DFT results

Within HISS+SOC, a LiLuSTe(11-20) slab in P3m1 (12.2 Å film) is found to have a VBM depth below vacuum of 5.67 eV.
A two-dimensional crystal of GeP in R-3m (3 layers) was studied in HSE06+D3(BJ), where its VBM depth below vacuum equals 5.34 eV.
Within hybrid DFT (HSE06), a two-dimensional crystal of TiMn2S6 in C2/m (1 layer) (remark: doubtful: this k-mesh is coarse for a metal) is found to have a VBM depth below vacuum of 6.01 eV.
The (11-20) surface of BeCdZnTe3 in P3m1 (6.4 Å film) was studied in DFT (PBEsol), where its VBM depth below vacuum equals 5.35 eV.
an Ag3AsSe4(100) slab in Pmn21 (15.9 Å film) was studied in DFT (PBEsol), where its VBM depth below vacuum equals 5.08 eV.
Within HSE06+D3(BJ), a two-dimensional crystal of NbO2I in Pnma (2 layers) is found to have a VBM depth below vacuum of 6.28 eV.
a GeTe2(110) slab in I-42d (8.2 Å film) was studied in DFT (PBEsol), where its VBM depth below vacuum equals 4.32 eV.
Within DFT (r2SCAN), a MgTiN2(11-20) slab in R-3m (10.5 Å film) is found to have a VBM depth below vacuum of 4.19 eV.